La3Ni2Ga3 (space group C2/m) | DFT-r2SCAN | single-crystal elastic constant C11 104 GPa | single-crystal elastic constant C12 55.6 GPa | single-crystal elastic constant C13 23.1 GPa | single-crystal elastic constant C22 131 GPa | single-crystal elastic constant C23 48.2 GPa | single-crystal elastic constant C33 109 GPa
rubidium gallium vanadium fluoride Rb2GaVF6 (space group R-3m, #166) | DFT-HSE06 | highest V on-site moment magnitude within atom-centered spheres 1.55 μ_B
iridium telluride IrTe2 (space group C2/m, #12) | DFT-r2SCAN | (ρλ)_max (worst transport axis) 131 ×10⁻¹⁶ Ω m²
Sc5RuRh4 (space group P4/mmm) | DFT-r2SCAN | average Sc Bader charge 1.55 e | average Ru Bader charge -1.59 e | average Rh Bader charge -1.54 e
tantalum platinum sulfide Ta2PtS6 (space group C2/m, #12) | r2SCAN+rVV10 | imaginary part of the interband dielectric function at 3 eV 6.5 | imaginary part of the interband dielectric function at 5 eV 10
NiInF6 (space group P-1) | r2SCAN+U | G 31.3 GPa | E 73.8 GPa | Poisson ratio (ν) 0.18 | density 4.83 g/cm3 | B 34.5 GPa | A^U 4.0
TbTmO2(OH)2 (space group Pm, #6) | DFT-r2SCAN | atomic volume 10.8 Å3/atom
Li3Gd(BO3)2 (space group P21/c, #14) | DFT-r2SCAN | single-crystal elastic constant C44 42.8 GPa | single-crystal elastic constant C55 52.1 GPa | single-crystal elastic constant C66 45.4 GPa | single-crystal elastic constant C15 -8.0 GPa | single-crystal elastic constant C25 0.8 GPa | single-crystal elastic constant C35 -5.7 GPa
Ca(HSeO4)2·H2O (space group P21/c) | r2SCAN+rVV10 shifted to the HSE06 gap | long-wavelength refractive index 1.68 | optical permittivity ε_opt 2.84 | index of refraction at 589 nm 1.70 | long-wavelength Δn 0.041 | double refraction for 589 nm light 0.042 | Abbe number (ν_d) 58
BaB2Se4 (space group I4/m, #87) | DFT-r2SCAN | electron density-of-states effective mass 4.4 m_e | CB effective density of states at 300 K 2.3e+20 cm^-3 | energy separation between the two lowest conduction bands 0.00 eV | m_h 0.89 m_e | effective hole mass for density of states calculations 2.5 m_e | 300 K effective density of valence-band states N_V 1e+20 cm^-3
thorium iron hydride Th2Fe17H3 (space group R-3m, #166) | DFT-r2SCAN | atomic volume 12.4 Å3/atom
KGeH3 (space group Pnma, #62) | r2SCAN with spin–orbit coupling | r2SCAN+SOC band gap 3.33 eV
cesium uranium fluoride Cs3UF7 (space group Cm, #8) | r2SCAN+U | first-neighbor distance r(U–F) 2.20 Å | first-neighbor distance r(Cs–F) 2.88 Å
yttrium iron gold carbide Y2FeAuC (space group P4/mmm, #123) | DFT-r2SCAN | largest spin magnetic moment in an atom-centered sphere 2.04 μ_B
BaLuCuS3 (space group Cmcm) | DFT-HSE06 | calculated direct band gap 2.32 eV | calculated SOC-corrected band gap 2.07 eV
silver scandium fluoride Ag6ScF12 (space group R-3, #148) | DFT-r2SCAN | volume magnetization μ_0M 0.12 T | Fermi-level spin polarization -100 %